Simulation summary

With DD-PBE0 on HSE06 geometries, we obtain for osmium replacing germanium (Os_{Ge}) in rutile germanium(IV) oxide (P4_2/mnm) (charge +1, spin 3/2, about D2h symmetry) (remark: the ground state is unsure) a total spin population on the Ge atoms of 0.06 electrons, a total spin population on the O atoms of 0.88 electrons and a total spin population on the Os atoms of 2.06 electrons.

With DD-PBE0 on HSE06 geometries, we obtain for the nitrogen-germanium pair (N_{O}–Ge_{Y}) in cubic yttrium sesquioxide (Ia-3) (+3 charge state, spin-1/2, at the Y site with 6 O neighbors at an average distance of 2.28 Å, near-C1 symmetry) a total spin population on the Ge atoms of -0.01 electrons, a total spin population on the N atoms of 0.72 electrons, a total spin population on the O atoms of 0.27 electrons and a total spin population on the Y atoms of 0.01 electrons.